Calculations on Ba2Mg(BO3)2 (space group R-3m) with PBE yield a net magnetic moment μ of 0.00 Bohr magnetons per atom.
With vdW-DF-cx, we obtain for 3R-NbSe2 (space group R3m) a net magnetic moment μ of 0.00 Bohr magnetons per atom.
Calculations on Cu2S (space group Cmcm) with r²SCAN+rVV10 yield a net magnetic moment μ of 0.00 Bohr magnetons per atom.
With r²SCAN, we obtain for Sr4Ni2Mn2O11 (space group R-3m) a net magnetic moment μ of 0.00 Bohr magnetons per atom.
With r²SCAN, we obtain for Sr2NiIrO6 (space group C2/m) a net magnetic moment μ of 0.00 Bohr magnetons per atom.
With r²SCAN+rVV10, we obtain for RbLu2ScO5 (space group R3m) a net magnetic moment μ of 0.00 Bohr magnetons per atom.
Calculations on NaZnB2O4F (space group P21) with r²SCAN+rVV10 yield a net magnetic moment μ of 0.00 Bohr magnetons per atom.
With r²SCAN+U, we obtain for Cs2AgCrCl6 (space group P-3m1) a net magnetic moment μ of 0.00 Bohr magnetons per atom.
With r²SCAN, we obtain for Gd4AuBi3 (space group Pm-3m) a net magnetic moment μ of 3.75 Bohr magnetons per atom.
With HSEsol, we obtain for Ca2TmAgTe4 (space group Cmmm) (remark: 4f moments left out) a net magnetic moment μ of 0.00 Bohr magnetons per atom.
With r²SCAN+rVV10, we obtain for SrBe3O4 (space group P-62c) a net magnetic moment μ of 0.00 Bohr magnetons per atom.
Calculations on FeAsO4 (space group I41md) with r²SCAN yield a net magnetic moment μ of 0.00 Bohr magnetons per atom.
With r²SCAN+U, we obtain for CoCrHTeO6 (space group Pc) a net magnetic moment μ of 0.00 Bohr magnetons per atom.
Calculations on Na3TlBi2 (space group I41/amd) with r²SCAN yield a net magnetic moment μ of 0.00 Bohr magnetons per atom.
Calculations on In2Po2Te (space group Cc) with r²SCAN+rVV10 yield a net magnetic moment μ of 0.00 Bohr magnetons per atom.
With HSE06, we obtain for double perovskite Ba2ScTaO6 (space group Fm-3m) a net magnetic moment μ of 0.00 Bohr magnetons per atom.
Calculations on half-Heusler FeTiTe with r²SCAN yield a net magnetic moment μ of 0.00 Bohr magnetons per atom.
Calculations on Mo3B (space group P6322) with r²SCAN yield a net magnetic moment μ of 0.00 Bohr magnetons per atom.
With r²SCAN, we obtain for Li4TiO4 (space group P-43m) a net magnetic moment μ of 0.00 Bohr magnetons per atom.
Calculations on Hf3Pt (space group Pm-3n) with r²SCAN yield a net magnetic moment μ of 0.00 Bohr magnetons per atom.
Calculations on Mn3Fe3O8 (space group R-3m) with r²SCAN yield a net magnetic moment μ of 0.64 Bohr magnetons per atom.
Calculations on VPd3B (space group Pm-3m) with PBE yield a net magnetic moment μ of 0.72 Bohr magnetons per atom.
Calculations on RbCuThTe3 (space group Cmcm) with r²SCAN+rVV10 yield a net magnetic moment μ of 0.00 Bohr magnetons per atom.
With HSEsol, we obtain for K2GeBr6 (space group Fm-3m) a net magnetic moment μ of 0.00 Bohr magnetons per atom.